BaBi₂O₄(100) (space group C2/m, #12), terminated by Bi over O, from the bulk band edges
functional: DFT-HSE06
ionization energy: 5.27 eV

CaIr2O6 (space group P-31m), (10-11) surface, ending in O over O and Ir
functional: DFT-r2SCAN
filled surface states above valence top: 0.19 eV
tensile surface stress averaged over directions: 0.5 N/m

In₃S₃Se(100) (space group I4̄3m, #217), terminated by In₃SeS₂ over S
functional: DFT-r2SCAN
surface energy: 0.23 J/m²

SrCu2Sb2 (space group P4/nmm), (100) surface, ending in SrCu2Sb2 over SrCu2Sb2
functional: DFT-r2SCAN
work function: 4.08 eV

Au₂Y₃(110) (space group P4/mbm, #127), terminated by a half-occupied layer of Y over Y
functional: DFT-r2SCAN
tensile surface stress averaged over directions: 1.0 N/m

rocksalt NY, Nᵢ
functional: DFT-HSE06
transition level above valence band (0/-1): 0.77 eV
transition level below conduction band (0/-1): 0.32 eV

AlAs, Zn migration by the interstitial mechanism, zinc-blende, charge +2
functional: RPA+ on HSE06's orbitals
migration barrier (in all three dimensions): 0.64 eV

monoclinic O₂Zr (space group P2₁/c, #14), nearest-neighbor Al_Zr–Ca_Zr pair
functional: DFT-HSE06
remark: the host may rearrange around Al_Zr–Ca_Zr(+1); a lower state of Al_Zr–Ca_Zr(+1) may be missing
net spin moment (charge +1): 2 μB